Al5PAs3Sb in #160, tin-on-arsenic substitution (site 1 of 3), 1 in every 12 substituted by DFT-r2SCAN (remark: doubtful) → net spin moment of the cell 0.111 μB, largest spin moment on one atom 0.015 μB
Rb2TaNbO6 in I4mm by SevenNet-l3i5+D3(BJ) (machine-learned potential) → shear modulus (Hill average) 30.15 GPa, Young's modulus (Hill average) 77.64 GPa, highest zone-centre vibration of the computed cell 900.6 cm⁻¹, energy of mixing from RbNbO3 and RbTaO3 in the P4mm structure -0.426 meV/atom, Poisson's ratio (Hill average) 0.288, longitudinal speed of sound in a polycrystal 4.334 km/s
GeSb2S4, 2D sheet by PBE0@PBE → computed widest gap near the Fermi level 1.190 eV, computed gap between filled and empty levels 1.190 eV
Cd4Se3S in #215 by DFT-PBE → bulk modulus 49 GPa
2H-MoS2 in #194, niobium-on-molybdenum substitution, +1.5% biaxial strain in the (0001) plane, 1/8 doping by PBE+D3(BJ) → substitution energy -0.6 eV
Co2Pt3Ni in #12, (100) slab, thickness t = 19.6 Å by DFT-PBEsol → work function 5.5 eV
In3GaTe4 in P-1, (010) surface, 7.0 Å film by rev-vdW-DF2 → density of states within about 0.2 eV of the Fermi level 0.446 states/eV per atom
CoPtGeSi in #4, (100) slab, thickness t = 8.9 Å by DFT (LDA) → density of states within about 0.2 eV of the Fermi level 0.301 states/eV per atom